| formula | symmetry | case | method | remark | result |
|---|---|---|---|---|---|
| gas-phase dissociation Si(NMe2)2(OMe) → Si(NMe2)2 + OCH3 | - | - | ωB97M-V//ωB97X-D3(BJ) | not checked against measurements | BDE at 0 K 2.74 eV |
| 4H-carborundum | - | interstitial N atom (N(i)), 4H polytype, charge 0, spin 1/2, about Cs symmetry, nucleus: C with 1 N at 1.37 Å and 2 Si at 1.79 Å, with the most spin | PBEsol on HSE06 geometries | - | isotropic HFCC for ¹³C 45.5 MHz; axial component b of the carbon-13 hyperfine tensor (A∥ = a + 2b) 57.3 MHz; local spin population from Voronoi analysis 0.594 electrons |
| polar Pca2₁ Hf0.5Zr0.5O2 containing Ca on 3.12% of cation sites together with compensating O-site vacancies on 1.56% of O sites | - | (111) film at 0% biaxial strain, one quasi-random Zr16Hf15CaO63 cell | r2SCAN+rVV10 | - | V/N_cation 33.69 Å³; average polar distortion amplitude per anion, measured from the fluorite positions 0.275 Å; σ_in-plane, mean (+ tensile, − compressive) 0.2 GPa |
| hydrogenated amorphous silicon, with 10% H (modelled as H12Si108) | - | one CH4 molecule, at one cell's lowest site, centred 2.25 Å from the nearest atom of the undisturbed glass, closest contact H to H 2.07 Å | r2SCAN on r2SCAN+rVV10 geometries | not checked against measurements; a learned potential made the glass | incorporation energy relative to the isolated gas species (negative if bound) 0.33 eV |
| amorphous SiO2 with 4.1 OH per nm² | - | reaction Ru(tmm)(CO)3 → Ru(tmm)(CO)2* + CO (Ru(tmm)(CO)3 = tricarbonyl(trimethylenemethane)ruthenium) at a full inhibitor layer of pivalic acid (bound by tBuCOOH + OH* → C5H9O2* + H2O; 2.8 per nm²), 1.45 nm² cell, gas at 10 Pa | transition-state theory on optB88-vdW//r2SCAN+rVV10 | not checked against measurements; one patch of a glass that a learned potential made; the slab has a lower form; with estimated vibrations | log10 of the rate constant from the adsorbed state in s⁻¹ at 250 °C -12.1 |
| copper dialuminide | I4/mcm | pair of substitutional titanium atoms on the Al sublattice, θ phase structure, 96-site supercell | PBEsol on rescaled r2SCAN geometries | not checked against measurements | binding energy (most stable structure identified, positive for attraction and negative for repulsion) 0.146 eV |
| amorphous Si3N4 with 4.3×10¹⁴ cm⁻² NH2 and 4.3×10¹⁴ cm⁻² NH | - | reaction N-[C3H7Cl2Si]* + MoCl5 → N-MoCl4* + [C3H7Cl2Si]Cl at a full inhibitor layer of trichloro(propyl)silane (bound by Si(nPr)Cl3 + H* → SiC3H7Cl2* + HCl; 2.6 per nm²), 1.16 nm² cell | HSE06-D3(BJ)//r2SCAN+rVV10 | not checked against measurements; from a constrained structure, not a true saddle; its edge-sharing tetrahedra may be unusually reactive; its electronic state is in doubt; one patch of a glass that a learned potential made; the slab has a lower form | activation energy from the adsorbed state 3.55 eV |
| pair of neutral Br and Te atoms in vacuum | - | lowest electronic state found | scalar-relativistic r2SCAN | - | energy gap between the two lowest electronic configurations found at 0.8 Å 0.85 eV |